First-principles data

1. Ge(100)-2×1 with the dangling bond of every dimer atom saturated by one Br, etch step (*Ge)2(*GeBr)GeBr + HF(g) → (*Ge)2(*GeBr)GeF + HBr(g) (HF replacing Br), supercell cross-section 1.28 nm²: rev-vdW-DF2//r²SCAN+rVV10 (remark: r2SCAN+rVV10 missed its lab check on barriers) barrier height ΔE‡ above the adsorbed pre-reaction complex 1.02 eV, E(TS) − E(separated reactants) 0.80 eV, reverse activation barrier with respect to the adsorbed final state 0.49 eV, effective activation energy Ea,eff (largest rise from any state to any subsequent state, desorption included) 1.02 eV